DFT results

| Compound | Symmetry | System | Theory | Remark | Result |
|---|---|---|---|---|---|
| clean Ru(0001) surface | - | reaction CoCp(CO)2 → Co(C5H5)(CO)* + CO* (CoCp(CO)2 = dicarbonyl(cyclopentadienyl)cobalt) at a full inhibitor layer of aniline (bound by aniline → C6H6N* + ½ H2; 1.9 per nm²), 1.57 nm² surface unit cell | rev-vdW-DF2//r2SCAN+rVV10 | not checked against measurements; its electronic state is in doubt | TS energy relative to separated reactants -2.41 eV; activation energy E_a referenced to the adsorbed state 0.44 eV |
| BH₃ adsorbate on a clean TiO₂(101) substrate (anatase phase) | - | molecularly adsorbed at 0.86 per nm² | rev-vdW-DF2//r2SCAN+rVV10 | not checked against measurements | binding energy relative to ½ B₂H₆ (negative = more stable than ½ B₂H₆) -0.43 eV |
| free pair of neutral beryllium and calcium atoms | - | most stable electronic state found, E = 0 for the dissociated atoms | scalar-relativistic LDA | not checked against measurements | interatomic potential at 0.3 Å 849.1 eV; interatomic potential at 0.35 Å 589.7 eV; interatomic potential at 0.4 Å 423.0 eV; interatomic potential at 0.45 Å 313.8 eV; interatomic potential at 0.5 Å 240.2 eV; interatomic potential at 0.6 Å 151.3 eV |
| β-Si3N4 | P63/m | C on Si's site next to interstitial H, charge -3 | r2SCAN meta-GGA | - | N Bader charge averaged over 2 atoms located 1.7 Å from the center of the defect -1.95 e; Q_Si (Bader, single atom at r = 2.2 Å from the defect centre) 3.02 e; N Bader charge averaged over 2 atoms located 2.3 Å from the center of the defect -2.24 e; Si Bader charge averaged over 2 atoms located 2.9 Å from the center of the defect 3.07 e; Q_Si (Bader, single atom at r = 3.0 Å from the defect centre) 3.08 e; N Bader charge averaged over 2 atoms located 3.1 Å from the center of the defect -2.30 e |
| low-density amorphous structure of InGaZnO₄ at 4.75 grams per cubic centimetre | - | O atom (neighbours Ga at 1.77 Å (which has 4 O), Zn at 2.03 Å (4 O), In at 2.14 Å (5 O)), defect-free quenched configuration #3, spectral broadening 1 eV, measured ZnO peak used as the energy calibration standard | LAK with a full core hole on r2SCAN geometries | such values missed their lab check; a learned potential made the glass | O K-edge onset energy (σ = 0.25 Mb) 531.60 eV; E_centroid (O K-edge XAS, 528–548 eV) 538.43 eV; O K-edge XANES peak energy (peak 1 of 2) 536.0 eV; position of the 2nd of 2 oxygen K-edge absorption peaks 543.2 eV |
| O segregated to the coincidence interface between Ru(0001) and N-terminated TaN(0001) in the WC structure | - | lowest-energy site, one solute atom per 1.01 nm², 16:13 surface unit cell match, twist angle 13.9°, TaN strain 2.2% and 2.2% | r2SCAN meta-GGA | an idealized interface, with no sites tried inside the TaN | shortest O-Ru distance from the solute 1.97 angstrom; Bader charge on the O solute atom -0.89 e; site volume of the O solute from Voronoi tessellation 12.5 Å^3 |
| Sc–O bond cleavage in Sc(OH)₂(H₂O)-OSc(OH)₂(H₂O) (a cluster model of Sc₂O₃) by HF₂⁻ in aqueous solution | - | 1 M etchant, 3 more waters treated explicitly, bond from the metal to the incoming group forms first | ωB97M-V/SMD//B3LYP-D4 | this method missed its lab check; includes the metal's uptake of water; the metal may hold too few waters; forms with a further bridge, which can be much lower, were left out | free energy of the pre-reaction complex with respect to the isolated reactants at 25 °C -52.2 kJ mol⁻¹; Gibbs free energy of the first transition state (Sc-F bond formation) relative to the separated reactants at 25 °C -24.0 kJ mol⁻¹; ΔG for forming the first intermediate, with the bond unbroken and a new non-water ligand on the metal, from the separate reactants at 25 °C -110.6 kJ mol⁻¹; Gibbs free energy change ΔG on going from the separated reactants to the second TS (Sc–F bond formation) at 25 °C -71.3 kJ mol⁻¹; G(INT2) − G(separated reactants) at 25 °C (bond intact, new non-aqua ligand on the metal) -138.4 kJ mol⁻¹; Gibbs free energy of TS3 (2 H transfers) relative to the separated reactants at 25 °C -94.7 kJ mol⁻¹ |
| CCHCHCHCC* → CCHCHCHC* + C* on Rh(111) | - | - | rev-vdW-DF2 | this method missed its lab check | forward activation barrier from the adsorbed reactant 0.83 eV |
| elementary step Al(CH₃)₃Br* → Al(CH₃)₂Br* + CH₃* on Al₃Sc(111) with mixed Al/Sc termination | - | - | r2SCAN+rVV10//rev-vdW-DF2 | this method puts whole depositions too far uphill; an adsorbate has partly split | reaction energy for separately adsorbed reactants and products -0.58 eV |
| gas-phase reaction Fe(C6H6)(chd) → Fe(chd) + C6H6 | - | chd: 1,3-cyclohexadiene | PBE0-D3(BJ) | not checked against measurements | ΔH_diss(298 K) of the bond 179.5 kJ mol⁻¹; entropy of reaction at 298 K and 1 bar 205 J/(mol K) |
| aqueous transformation of the reactants HF and Sc(OH)₂(NHSc(OH)₂(H₂O))(H₂O) into the products Sc(OH)₂(NH₂)(H₂O) and ScF(OH)₂(H₂O) | - | solutes in molecular (undissociated) form, 1 M in pure water, implicit solvation only | PBE0-D3(BJ)/SMD//B3LYP-D4 | checked against only a few measurements; the continuum hydrates HF too weakly | Gibbs free energy of reaction at 25 °C -106.3 kJ mol⁻¹ |
| OH on Te's site in free-standing monolayer 2H-MoTe2 | - | - | r2SCAN+rVV10 | the same atoms are lower as another defect; not checked against measurements | formation energy when neutral (from O2 gas, H2 gas and solid Te) -1.12 eV |
| (111)-oriented Si slab with one Si-H bond per top atom, to which 0.9 HCl per nm² is then added | - | recoil ejection of Cl from the surface, Cl knocked outward at 0° to the surface normal, starting 0.15 Å below the highest atom, 1 Cl-Si bond to the substrate, 1.15 nm² supercell at 0 K | HSE06 on r2SCAN geometries | the same calculation in r2SCAN missed its lab check on differences between elements' cohesive energies | ΔE for removal of neutral Cl to infinity (all atoms frozen) 4.16 eV |
| the reaction CH3NH2* → CH3NH* + H* on Ni-terminated δ-Ni2Si(100) (axes b < a < c) | - | - | r2SCAN+rVV10//rev-vdW-DF2 | the same calculation in rev-vdW-DF2 missed its lab check | forward activation barrier from the adsorbed reactant 1.45 eV; apparent activation energy relative to the gas-phase reactant -0.14 eV |
| cubic yttrium oxide | - | Cl diffusing interstitially, path: the lowest for long-range travel, charge -1 | r2SCAN meta-GGA | a rival form or path lies close; not checked against measurements | diffusion barrier at -1.5% volume change under isotropic (hydrostatic) strain 1.943 eV; diffusion barrier at +1.5% volume change under isotropic (hydrostatic) strain 1.882 eV; migration energy at -2% biaxial strain in the (001) plane for the most favorable orientation 1.816 eV; migration energy at +2% biaxial strain in the (001) plane for the most favorable orientation 1.821 eV; diffusion barrier for the most favourable orientation under uniaxial [110] loading, strain -1% 1.952 eV; diffusion barrier for the most favourable orientation under uniaxial [110] loading, strain +1% 1.966 eV |
| gaseous ScI2⁺ | - | cation of: scandium diiodide | ωB97M-V//ωB97X-D3(BJ) | - | 2S+1 (ground state) 1 |